DFT (r2SCAN) predicts that the (101) surface of Y₂CoCuSn₂ (space group P2₁/m, #11) (remark: on (101), with the saddle 0.38 eV below the gas) has a barrier to splitting gaseous NH3 in r2SCAN of 0.00 eV.
DFT (r2SCAN) gives the (10-14) surface of Sc₂NSe (space group R-3m, #166) (remark: on (10−14), with the saddle 0.22 eV below the gas) a barrier to splitting gaseous NH3 in r2SCAN of 0.00 eV.
DFT (r2SCAN) gives the (01-18) surface of LaZr₃C₂N₂ (space group R-3m, #166) (remark: on (01−18), with the saddle 0.39 eV below the gas) a barrier to splitting gaseous NH3 in r2SCAN of 0.00 eV.
DFT (r2SCAN) predicts that the (100) surface of HoNi4In (space group F-43m) (remark: on (100), with the saddle 0.30 eV below the gas) has a barrier to splitting gaseous NH3 in r2SCAN of 0.00 eV.
DFT (r2SCAN) predicts that the (10-110) surface of Y₂Zr₃CN₄ (space group R3m, #160) (remark: on the second side of (1 0 −1 10), with the saddle 0.23 eV below the gas) has a barrier to splitting gaseous NH3 in r2SCAN of 0.00 eV.